1. alpha-quartz SiO2 (P3221), B on Si's site next to Ga on Si's site, charge -1, spin 1/2, about C1 symmetry, nucleus: O with 1 B at 1.44 Å and 1 Si at 1.60 Å, 2.31 Å from the atom with the most spin: hybrid DFT (HSE06) principal ¹⁷O hyperfine value (smallest in size) 7.93 MHz, principal ¹⁷O hyperfine value (middle in size) 8.42 MHz, principal ¹⁷O hyperfine value (largest in size) -27.3 MHz, core-polarization part of the isotropic ¹⁷O hyperfine coupling 9.65 MHz
2. monoclinic HfO2 (P21/c), Fe on Hf's site, charge +2, spin 3, about C1 symmetry, nucleus: O with 1 Fe at 2.21 Å and 2 Hf at 2.22 to 2.26 Å, 2.21 Å from the atom with the most spin: hybrid DFT (HSE06) (remark: a lower, rearranged state exists) principal ¹⁷O hyperfine value (smallest in size) 0.64 MHz, principal ¹⁷O hyperfine value (middle in size) 6.11 MHz, principal ¹⁷O hyperfine value (largest in size) -56.6 MHz, core-polarization part of the isotropic ¹⁷O hyperfine coupling 20.2 MHz